The band of the bend of OH bonded to Hf and Si (one mode per cell) at the reacting site before the step O-H* + O-HfBr3* → (O)2HfBr2* + HBr (earlier: HfBr4 binds at O-H and loses Br as HBr) on a-SiO2 (4.1 OH/nm²) (1.5 nm² supercell) was studied in r2SCAN+rVV10 (remark: not checked against measurements; one small patch, and a learned potential made the glass), where its infrared intensity (per cell, field normal to the surface) equals 94 km/mol.

Within DFT-r2SCAN, vacancy-mediated migration of K in W (tungsten) (Pm-3n) (substitutional on the W site, paired with V_W) (remark: this method missed its lab check on differences between solutes) is found to have an activation energy of diffusion with equilibrium vacancies of 5.45 eV and an activation energy of diffusion at a fixed vacancy concentration of 1.68 eV.

Within HSE06 on r2SCAN geometries, an O atom (bonded to 3 Ga; 3.58 Å from the defect) at an O vacancy holding one H (charge -1; as H on metal; the missing O was bonded to 1 In and 2 Ga; nearest metals Ga at 1.7 Å, In at 1.9 Å, Ga at 2.1 Å, Ga at 3.1 Å and Ga at 3.6 Å) in a-InGaO (In:Ga = 1:5) (remark: such values missed their lab check; a learned potential made the glass; metals trap two of the electrons, and in HSE06 such forms are almost never as stable as charge +1) is found to have a quadrupole coupling C_Q of ¹⁷O of 5.81 MHz.

Within ωB97X-D3(BJ), the protolytic elimination of HBr from BBr2OCH3 + CH3OH to form BBr(OCH3)2 in the gas phase is found to have a B-Br distance (reacting bond in the first reactant) of 1.91 Å, a B-Br Mayer bond order (reacting bond in the first reactant) of 1.29, a Hirshfeld charge on the B in the first reactant of 0.17 e, a H-O distance (reacting bond in the second reactant) of 0.96 Å and a H-O Mayer bond order (reacting bond in the second reactant) of 0.98.

Within ωB97M-V/C-PCM//B3LYP-D4, the aqueous cleavage of the Si-O bond of Si(OH)2F-OH by HF2⁻ with NH4⁺ (associative reaction path, 1 M etchant as a preformed complex, 3 added explicit waters) (remark: this method missed its lab check) is found to have a Gibbs energy of the reactant complex relative to the separated reactants (25 °C) of 3.6 kJ/mol, a Gibbs energy of the first transition state relative to the separated reactants (Si-F forms and H transfer, 25 °C) of 30.2 kJ/mol, a Gibbs energy of the first intermediate relative to the separated reactants (adduct, 25 °C) of 9.0 kJ/mol, a Gibbs energy of the second intermediate relative to the separated reactants (adduct, 25 °C) of 21.1 kJ/mol, a Gibbs energy of the third transition state relative to the separated reactants (Si-O breaks, 25 °C) of 25.5 kJ/mol and a Gibbs energy of the product complex relative to the separated reactants (25 °C) of -16.1 kJ/mol.

Within DFT-r2SCAN, an interstitial Br atom in c-boron nitride (in the lowest-lying minimum on its diffusion path) (remark: a rival form or path lies close; not checked against measurements) is found to have a lowest principal value of the elastic dipole (positive if it expands the crystal) (charge -1, Fermi level at the valence band top) of 51.8 eV, a middle principal value of the elastic dipole (positive if it expands the crystal) (charge -1, Fermi level at the valence band top) of 58.4 eV and a highest principal value of the elastic dipole (positive if it expands the crystal) (charge -1, Fermi level at the valence band top) of 101.1 eV.

Within DFT-HSE06, interstitial O in β-Ga2O3 (C2/m) (net spin 0 μB at charge 0 and 1 μB at charge -1, in a metastable form at charge 0) (remark: one charge is never the lowest (negative U)) is found to have a transition level above valence band (0/-1) of 3.52 eV and a transition level below conduction band (0/-1) of 0.69 eV.

Within rev-vdW-DF2, SiClF on ZrSi2(021) (axes c < a < b), Si termination is found to have a shortest bond from adsorbate Si to surface Si of 2.39 Å, a shortest bond from adsorbate Si to surface Zr of 3.33 Å, a F-Si bond length within the adsorbate of 1.62 Å and a Si-Cl bond length within the adsorbate of 2.09 Å.

An O atom (bonded to 3 Ga; 3.66 Å from the defect) at an O vacancy holding two H (charge +2; as one H on metal and a hydroxyl; the missing O was bonded to 3 Ga and 1 Zn; nearest metals Ga at 1.8 Å, Ga at 2.0 Å, Ga at 2.4 Å, Zn at 2.7 Å and Ga at 3.5 Å) in amorphous indium gallium zinc oxide with an atomic ratio of In:Ga:Zn = 1:4:1 was studied in DFT-r2SCAN (remark: such values missed their lab check; a learned potential made the glass), where its quadrupole coupling C_Q of ¹⁷O equals 4.77 MHz and its field-gradient asymmetry η equals 0.76.

Within DFT-r2SCAN, an O atom (bonded to 1 In, 1 Ga and 1 Zn at 1.81 to 2.17 Å) in amorphous In-Ga-Zn oxide (In:Ga:Zn = 1:1:4) (defect-free, quenched sample 5) (remark: such values missed their lab check; a learned potential made the glass) is found to have a quadrupole coupling C_Q of ¹⁷O of 4.67 MHz and a field-gradient asymmetry η of 0.00.

Within transition-state theory with Eckart tunneling on r2SCAN-D4//ωB97X-D3(BJ), the gas-phase protolysis MoHCp2I + HI → MoCp2I2 + H2 (remark: the same calculation in ωB97M-V missed its lab check on rates) is found to have a log10 of the rate constant in cm³ molecule⁻¹ s⁻¹ (100 °C, high-pressure limit) of -26.4, a log10 of the rate constant in cm³ molecule⁻¹ s⁻¹ (200 °C, high-pressure limit) of -23.5, a log10 of the rate constant in cm³ molecule⁻¹ s⁻¹ (300 °C, high-pressure limit) of -21.6 and a log10 of the rate constant in cm³ molecule⁻¹ s⁻¹ (400 °C, high-pressure limit) of -20.3.

An O atom (bonded to 1 In and 2 Ga; 2.96 Å from the defect) at an O vacancy holding one H (charge +1; as H on metal; the missing O was bonded to 1 In and 2 Ga; nearest metals Ga at 1.9 Å, In at 2.3 Å, Ga at 2.8 Å, In at 3.5 Å and In at 3.6 Å) in a-InGaO (In:Ga = 1:1) was studied in DFT-r2SCAN (remark: such values missed their lab check; a learned potential made the glass), where its quadrupole coupling C_Q of ¹⁷O equals 3.68 MHz and its field-gradient asymmetry η equals 0.42.

A Ni dopant on a Hf site in HfSiO4 (hafnium silicate) (I41/amd) (charge -1, spin 3/2, about Cs symmetry, nucleus: Hf with 8 O at 2.10 to 2.29 Å, 3.5 Å from the atom with the most spin, mean of 2 alike) was studied in r2SCAN on HSE06 geometries (remark: hardly checked against measurements for such a metal; the isotropic part lacks core polarization), where its isotropic ¹⁷⁷Hf hyperfine coupling a equals -2.75 MHz and its axial ¹⁷⁷Hf hyperfine coupling b (A∥ = a + 2b) equals 0.14 MHz.

interstitial oxygen near the interface of SiO2 on (001) Si under a biaxial tension of 1.5% (in a-SiO2, 5.1 Å from interface 2, nearest neighbours 1 O + 1 Si (q = 0) and 2 Si (q = -2)) was studied in DFT-r2SCAN (remark: one site in one model; the defect moves or rebonds away from this site; not converged with the cell's size; its depth differs with its charge; the same calculation in HSE06 missed its lab check), where its effective correlation energy U (charge -1) equals 0.69 eV.

Within r2SCAN with HSE06 band edges, a vanadium dopant on a Zn site in ordered ZnSe0.25S0.75 (P-43m) (ordered alloy) (remark: this method missed its lab check on levels) is found to have a zero phonon line (hole capture at charge 0) of 1.77 eV, a relaxation energy (hole capture at charge 0) of 0.47 eV, a mean phonon energy (hole capture at charge 0) of 31 meV, a lower bound on the Huang Rhys factor (hole capture at charge 0) of 14.9, a classical barrier to nonradiative capture (hole capture at charge 0) of 0.89 eV and an emission width at 300 K (hole capture at charge 0) of 0.39 eV.

A Zr dopant on an Al site next to the N vacancy in wurtzite aluminum nitride (charge 0, spin 1, about Cs symmetry, nucleus: N with 4 Al at 1.88 to 1.92 Å, 3.64 Å from the atom with the most spin, mean of 2 alike) was studied in DFT-HSE06, where its isotropic ¹⁴N hyperfine coupling a equals 8.21 MHz, its axial ¹⁴N hyperfine coupling b (A∥ = a + 2b) equals 1.09 MHz, its quadrupole coupling eQVzz/h of ¹⁴N equals 0.17 MHz, its field-gradient asymmetry η equals 0.27, its net spin on the atom (in its Voronoi cell) equals 0.047 electrons and its net s spin on the atom (in its PAW sphere) equals 0.006 electrons.